Compound  Space group  Case  Functional  Result
(101) Cu₄PdY₅ surface  P4/mmm, no. 123  10.1-Å-thick slab  HSE06  density of states N(E) averaged over approximately EF ± 0.2 eV 0.524 states/eV per atom
Ir2PdNi  R-3m  -  PBEsol  density of states N(E) averaged over approximately EF ± 0.2 eV 1.335 states/eV per atom; mean Fermi speed 3.668 10⁵ m/s
(001) AuO₃Ra₂ surface  Immm, no. 71  20.1-Å-thick slab  r2SCAN  density of states N(E) averaged over approximately EF ± 0.2 eV 0.068 states/eV per atom
(112̄0) CuS₂ surface  R3̄m, no. 166  12.7-Å-thick slab  HSE06  density of states N(E) averaged over approximately EF ± 0.2 eV 0.380 states/eV per atom